DFT results

compound; method; remark; result; experiment
rhombohedral RbTmO2(10-14) covered by cubic AlSb(110); r2SCAN+rVV10 with HSE06 band edges; 4f levels left out; "VBM of AlSb relative to RbTmO2 2.17 eV; CBM of AlSb relative to RbTmO2 -1.40 eV"; -
Pna21 BeSiN2(010) on P21/c HfO2(10-1); r2SCAN+rVV10 with HSE06 band edges; -; "VBM of BeSiN2 relative to HfO2 1.18 eV; CBM of BeSiN2 relative to HfO2 2.01 eV"; -
tetragonal BaTiO3(100) covered by tetragonal LaOF(001); r2SCAN+rVV10 with HSE06 band edges; -; "VBM of LaOF relative to BaTiO3 0.803 eV; CBM of LaOF relative to BaTiO3 3.91 eV"; -
InSe(0001) (P63/mmc) covered by cubic CdS(111)A; r2SCAN+rVV10 with HSE06 band edges; -; "VBM of CdS relative to InSe 0.313 eV; CBM of CdS relative to InSe 1.30 eV"; -
tetragonal Ga2Te5(101) covered by trigonal SnS2(0001); r2SCAN+rVV10 with HSE06 band edges; -; "VBM of SnS2 relative to Ga2Te5 -1.61 eV; CBM of SnS2 relative to Ga2Te5 -0.820 eV"; -
monoclinic SrAl4O7(100) covered by InSe(0001) (P63/mmc); r2SCAN+rVV10 with HSE06 band edges; -; "VBM of InSe relative to SrAl4O7 0.857 eV; CBM of InSe relative to SrAl4O7 -3.61 eV"; -
Fm-3m BaF2(111) on Cmcm CsCuO(010), fit 3; r2SCAN+rVV10 with HSE06 band edges; -; "VBM of BaF2 relative to CsCuO -4.93 eV; CBM of BaF2 relative to CsCuO 1.72 eV"; -
Fm-3m LiBr(110) on P63/mmc InSe(0001); r2SCAN+rVV10 with HSE06 band edges; -; "VBM of LiBr relative to InSe -1.54 eV; CBM of LiBr relative to InSe 3.48 eV"; -
R3c BiFeO3(11-20) on R-3c LaAlO3(10-14); r2SCAN+rVV10 with HSE06 band edges; -; "VBM of BiFeO3 relative to LaAlO3 0.693 eV; CBM of BiFeO3 relative to LaAlO3 -1.17 eV"; -
Pnnm CaCl2(010) on Cm B4C(010), fit 2; r2SCAN+rVV10 with HSE06 band edges; -; "VBM of CaCl2 relative to B4C -2.37 eV; CBM of CaCl2 relative to B4C 0.894 eV"; -
Cc Cu2SnS3(010) on Fm-3m CaF2(110); r2SCAN+rVV10 with HSE06 band edges; -; "VBM of Cu2SnS3 relative to CaF2 5.26 eV; CBM of Cu2SnS3 relative to CaF2 -3.63 eV"; -
orthorhombic Bi2MoO6(100) covered by hexagonal GaN(11-20); r2SCAN+rVV10 with HSE06 band edges; -; "VBM of GaN relative to Bi2MoO6 0.583 eV; CBM of GaN relative to Bi2MoO6 0.738 eV"; -
hexagonal ZnO(10-10) covered by tetragonal ZnF2(110); r2SCAN+rVV10 with HSE06 band edges; -; "VBM of ZnF2 relative to ZnO -1.65 eV; CBM of ZnF2 relative to ZnO 1.99 eV"; -
TiO2(101) (I41/amd) covered by rhombohedral YOF(0001); r2SCAN+rVV10 with HSE06 band edges; -; "VBM of YOF relative to TiO2 0.129 eV; CBM of YOF relative to TiO2 3.20 eV"; -
trigonal Mg3Sb2(10-11) covered by cubic BAs(110); r2SCAN+rVV10 with HSE06 band edges; -; "VBM of BAs relative to Mg3Sb2 -0.340 eV; CBM of BAs relative to Mg3Sb2 0.897 eV"; -
monoclinic Ba2TiO4(10-1) covered by cubic BaF2(110); r2SCAN+rVV10 with HSE06 band edges; -; "VBM of BaF2 relative to Ba2TiO4 -2.55 eV; CBM of BaF2 relative to Ba2TiO4 0.521 eV"; -
trigonal La2O3(0001) covered by trigonal La2O2S(0001); r2SCAN+rVV10 with HSE06 band edges; -; "VBM of La2O2S relative to La2O3 0.758 eV; CBM of La2O2S relative to La2O3 -0.433 eV"; -
P4/ncc Sr3SiO5(110) on Pna21 CdP2(010); r2SCAN+rVV10 with HSE06 band edges; -; "VBM of Sr3SiO5 relative to CdP2 -1.25 eV; CBM of Sr3SiO5 relative to CdP2 2.24 eV"; -
orthorhombic K2S3(100) covered by cubic ZnAl2S4(110); r2SCAN+rVV10 with HSE06 band edges; -; "VBM of ZnAl2S4 relative to K2S3 -1.02 eV; CBM of ZnAl2S4 relative to K2S3 0.0232 eV"; -
orthorhombic InI(010) covered by cubic CdTe(110); r2SCAN+rVV10 with HSE06 band edges; -; "VBM of CdTe relative to InI -0.298 eV; CBM of CdTe relative to InI -0.423 eV"; -
orthorhombic CsS(101) covered by cubic SrF2(111), coincidence cell 4; r2SCAN+rVV10 with HSE06 band edges; -; "VBM of SrF2 relative to CsS -3.91 eV; CBM of SrF2 relative to CsS 2.45 eV"; -
cubic Ge(100) covered by cubic MgO(100), coincidence cell 3; r2SCAN+rVV10 with HSE06 band edges; -; "VBM of MgO relative to Ge -2.17 eV; CBM of MgO relative to Ge 3.85 eV"; the interface of Ge with MgO: valence band offset 3.68 eV (Ge's edge is the higher, MgO film on n-type Ge(001), XPS core-level), conduction band offset 3.48 eV (MgO's edge is the higher, from measured valence offset and band gaps 7.83 and 0.67 eV, XPS core-level)
orthorhombic BaZnF4(010) covered by cubic InP(110); r2SCAN+rVV10 with HSE06 band edges; -; "VBM of InP relative to BaZnF4 4.60 eV; CBM of InP relative to BaZnF4 -1.18 eV"; -
Fm-3m KCl(110) on F-43m ScNiBi(110), fit 2; r2SCAN+rVV10 with HSE06 band edges; -; "VBM of KCl relative to ScNiBi -5.92 eV; CBM of KCl relative to ScNiBi 0.468 eV"; -